DFT results

crystal & symmetry & theory & inverse range of the screening [Å⁻¹] \\
\hline
orthorhombic MgB$_4$ & Pnma, #62 & a fit to the RPA's screening (on r2SCAN's bands) & 1.37 \\
rhombohedral YBO$_3$ & R$\bar{3}$c, #167 & a fit to the RPA's screening (on r2SCAN's bands) & 1.44 \\
monoclinic SrN$_2$H$_6$Te & C2/c, #15 & a fit to the RPA's screening (on r2SCAN's bands) & 1.17 \\
tetragonal GaCsTe$_2$ & I4/mcm, #140 & a fit to the RPA's screening (on r2SCAN's bands) & 1.14 \\
SiC & Pnnm & a fit to the RPA's screening (on r2SCAN's bands) & 1.42 \\
orthorhombic MgK$_6$Cl$_8$ & Cmce, #64 & a fit to the RPA's screening (on r2SCAN's bands) & 1.26 \\
triclinic AlSc$_3$La$_4$O$_{12}$ & P$\bar{1}$, #2 & a fit to the RPA's screening (on r2SCAN's bands) & 1.45 \\
triclinic AlCu$_3$GeS$_5$ & P1, #1 & a fit to the RPA's screening (on r2SCAN's bands) & 1.27 \\
monoclinic ordered Ba$_{0.5}$Sr$_{1.5}$ScGaO$_5$ & P2$_1$, #4 & a fit to the RPA's screening (on r2SCAN's bands) & 1.37 \\
CsSrH3 & Pm-3m & a fit to the RPA's screening (on r2SCAN's bands) & 1.16 \\
BiSbO3 & P41 & a fit to the RPA's screening (on r2SCAN's bands) & 1.30 \\
TlNbO2F2 & P31m & a fit to the RPA's screening (on r2SCAN's bands) & 1.29 \\
orthorhombic SnB$_4$S$_7$ & Pmn2$_1$, #31 & a fit to the RPA's screening (on r2SCAN's bands) & 1.33 \\
orthorhombic Al$_2$BiYO$_6$ & Pmc2$_1$, #26 & a fit to the RPA's screening (on r2SCAN's bands) & 1.44 \\
rhombohedral Y$_4$Ba$_3$O$_9$ & R$\bar{3}$c, #167 & a fit to the RPA's screening (on r2SCAN's bands) & 1.35 \\
rhombohedral NbCuO$_3$ & R3c, #161 & a fit to the RPA's screening (on r2SCAN's bands) & 1.42 \\
ZnTe & P6422 & a fit to the RPA's screening (on r2SCAN's bands) & 1.21 \\
rhombohedral IrRu$_3$Sn$_6$LaTe$_6$ & R3, #146 & a fit to the RPA's screening (on r2SCAN's bands) & 1.29 \\
tetragonal Al$_2$MgGeN$_4$ & I$\bar{4}$2m, #121 & a fit to the RPA's screening (on r2SCAN's bands) & 1.39 \\
Cs2ZnTiO4 & P21 & a fit to the RPA's screening (on r2SCAN's bands) & 1.31 \\
triclinic CuAg$_2$PO$_4$ & P1, #1 & a fit to the RPA's screening (on r2SCAN's bands) & 1.42 \\
Bi2O3 & P-421c & a fit to the RPA's screening (on r2SCAN's bands) & 1.29 \\
monoclinic PaSr$_2$P$_3$ & C2/c, #15 & a fit to the RPA's screening (on r2SCAN's bands) & 1.25 \\
orthorhombic Zn$_3$Te$_2$S & Cmc2$_1$, #36 & a fit to the RPA's screening (on r2SCAN's bands) & 1.20 \\